Formula; Symmetry; Theory; Magnetization M [Bohr magnetons per atom]
In2SbO5; #63; DFT (r2SCAN); 0.0
Sc-Ga-Al compound ScGaAl2; #123; DFT-PBE; 0.0
zinc nickel oxide ZnNiO2; #166; r2SCAN+U; 0.0
Cs2NaSc3Hf2S10; #8; r2SCAN+rVV10; 0.0